Simulation summary

Formula, Space group, System, Method, Result
Ba4SrTe5, #139, -, HSE, lattice constant a 4.940 Å; lattice constant c 34.87 Å; density 4.977 g/cm³; mean distance to the nearest neighbour 3.446 Å
In3Ga2P4Sb, #8, sheared by +1.5% between the [100] and [010] axes, r²SCANh, computed smallest direct gap 1.333 eV; energy relative to the unstrained cell 0.537 meV/atom; shear stress 0.460 GPa